First-principles data

N12-SX predicts that a (101̄1)-oriented strontium oxide surface (space group P6₃/mmc) (14.9 Å film) has a theoretical energy gap of 3.10 eV. As measured, bulk SrO (Fm-3m) has a band gap of 5.8 eV.
EAM (force field) gives Fe₄PtNi₃ intermetallic (space group R3m) (remark: without LO-TO splitting) a maximum zone-center phonon frequency (no LO-TO splitting) of 293 cm-1.
HSE06 hybrid DFT gives RbSbTe₂ (space group R3m) a theoretical direct band gap of 1.704 eV and a hole effective mass (harmonic mean over directions) of 0.887 m₀.
BEEF-vdW predicts that a neutral O interstitial in ScBiRu2O6 (space group R3) (30-atom cell) (remark: doubtful: the average over energy may be far from the value at the Fermi level itself, and can even change the other way) has a DOS near EF (about ±0.4 eV) of 0.641 states/eV per atom.
PET-OMAD-S (machine-learned potential) gives Rh2InP (space group Pmmn) an isotropic shear modulus μ (Hill approximation) of 58.84 GPa, an E_VRH of 156.4 GPa, a ν (Hill average) of 0.329, a polycrystalline P-wave velocity of 5.040 km s⁻¹, a polycrystalline shear wave velocity of 2.542 km s⁻¹ and an elastic Debye temperature θD of 336.6 K.
HSE06 hybrid DFT predicts that a neutral Si-on-Ge antisite in GeSiC (space group P-3m1) (24-atom cell) has a DOS near EF (about ±0.4 eV) of 0.049 states/eV per atom.
HSE06 hybrid DFT predicts that a (112̄0)-oriented InGa₂BAs₄ surface (space group R3m) (7.8 Å film) (remark: doubtful: it includes the strain energy of another functional's geometry) has a γ_surf of 0.37 J/m^2.
r2SCAN+D3(BJ) gives an ultrathin sheet of ordered ZrSe₁.₅Te₀.₅ (space group C2/m) (2 layers) a cleavage energy of 0.36 J/m^2.
BEEF-vdW gives F substituting for S in 2H-NbS2 (space group P63/mmc) (1 in 16) a substitution energy of -2.32 eV.
GFN1-xTB (tight binding) gives GaAl₃P₃Sb (space group R3m) an isotropic shear modulus μ (Hill approximation) of 29.96 GPa, an E_VRH of 78.80 GPa, a second-order elastic constant C11 of 117.1 GPa, a second-order elastic constant C12 of 52.09 GPa, a second-order elastic constant C13 of 44.78 GPa and a second-order elastic constant C33 of 122.2 GPa.
mBEEF gives a neutral Pt-on-Pd antisite defect in PtPdIn intermetallic (space group C2/m) (36-atom cell) a DOS near EF (about ±0.4 eV) of 0.364 states/eV per atom.
DFT (PBEsol) gives a neutral Hg vacancy in Ba2HgPSb (space group P-1) (30-atom cell, from the pure elements) an E_f of 1.28 eV.
rev-vdW-DF2 gives Nb substituting for Ta in tantalum tungsten nitride Ta₂WN₃ (space group P31m) (1 in 12) (remark: doubtful: the cell's symmetry or starting geometry may have kept it from a lower structure) a DOS near EF (about ±0.4 eV) of 0.515 states/eV per atom.
HSE06 hybrid DFT gives a neutral Te-on-Hg antisite defect (next to 2 S and 2 Te) in Hg₂Zn₂STe₃ (space group Cm) (32-atom cell) a theoretical largest energy gap near the Fermi level of 0.376 eV and a theoretical occupied-unoccupied gap of 0.376 eV.
r2SCAN meta-GGA gives CrIr intermetallic (space group P6̄m2) a DOS near EF (about ±0.4 eV) of 0.895 states/eV per atom.
rVV10 gives HfSnPtSe6 (space group Cm) (remark: doubtful) an electron effective mass m* of 0.54 m₀.
SCAN gives RhGa4 (space group P-421c) a theoretical energy gap of 0.00 eV.
r2SCAN meta-GGA predicts that Sc5CuSe2S6 (space group R3m) has a hole effective mass (harmonic mean over directions) of 1.089 m₀ and a Sc₅CuS₈–Sc₅CuSe₈ mixing energy (F4̄3m endmembers as reference) of 3.962 meV atom⁻¹.
r2SCAN meta-GGA gives a (001)-oriented In₂HfCl₂Br₄ surface (space group C2/m) (11.9 Å film) a conduction band minimum below the vacuum level of 3.59 eV.
HSE06 hybrid DFT predicts that Se substituting for S in La₆SbTe₃S₂ (space group C2/m) (1 in 6) has a DOS near EF (about ±0.4 eV) of 0.405 states/eV per atom.
DFT (PBEsol) gives a (110)-oriented surface of AuSnBi intermetallic (space group F4̄3m) (12.1 Å film) a work function Φ of 4.25 eV.
DFT (PBEsol) gives Y substituting for Cr in A15 Cr₃Rh (space group Pm3̄n) (1 in 24) (remark: doubtful) a DOS near EF (about ±0.4 eV) of 1.402 states/eV per atom, a spin polarization P close to the Fermi level of 0.54 %, a total spin magnetic moment of the cell of 2.192 μ_B and a largest local spin magnetic moment μ_spin of 0.893 μ_B.
TASK gives a (010)-oriented K₂PbSeTe surface (space group P2₁/m) (6.8 Å film) an IP of 3.88 eV.
DFT (PBEsol) gives a neutral Bi vacancy (site 4 of 4) in Mg4Pd5Bi4 (space group R3m) (52-atom cell) a DOS near EF (about ±0.4 eV) of 0.353 states/eV per atom.
DFT (PBEsol) gives Ti4N (space group Cmmm) a ΔEf of -0.84 eV atom⁻¹.
DFT (PBEsol) gives a neutral vacant Au site in Ni₄AuGa₃ intermetallic (space group P4/mmm) (32-atom cell, from the pure elements) an E_f of 1.40 eV.
DFT (PBEsol) predicts that a film, in (110) orientation, of molybdenum phosphide (about 8 Å thick, with N for the outermost P) has a work function Φ of 3.93 eV.
DFT (PBEsol) gives the zirconium tantalum nickel silicide ZrTaNi₄Si₄ (space group Cmmm) a polycrystalline P-wave velocity of 6.314 km s⁻¹, a polycrystalline shear wave velocity of 3.300 km s⁻¹ and an elastic Debye temperature θD of 467.8 K.
MACE-MPA-0 (machine-learned potential) gives SrCa3Zn (space group Cm) an isotropic shear modulus μ (Hill approximation) of 9.22 GPa, an E_VRH of 23.77 GPa, a ν (Hill average) of 0.289, a polycrystalline P-wave velocity of 3.592 km s⁻¹, a polycrystalline shear wave velocity of 1.956 km s⁻¹ and an elastic Debye temperature θD of 193.8 K.
DFT (PBEsol) predicts that Cd substituting for Ag in silver gold gallium selenide AgAuGa₂Se₄ (space group I4̄) (1 in 5) has a substitution energy of 0.02 eV.
PET-OMAD-S (machine-learned potential) predicts that a neutral vacant La site (site 3 of 3) in La₇Ir₃ intermetallic (space group P6₃mc) (40-atom cell, La-rich) has an E_f of 1.60 eV.
TASK predicts that the (110) surface of Fe2Pd3Au (space group P4/mmm) (7.7 Å film) (remark: doubtful) has a spin polarization P close to the Fermi level of -57.88 %.